{"formula": "InSn", "sg": "P4/mmm", "xc": "PET-OMAD-S (machine-learned potential)", "remark": "doubtful: the cell and its end members may not have kept one structure", "ΔH_mix from the I4/mmm end members In and Sn [meV atom⁻¹]": -1.257}